NaH (space group P6$_3$/mmc), carriers: holes / PBEsol, with HSE06's band energies / hole DOS effective mass from the HSE06 band structure 1.73 m₀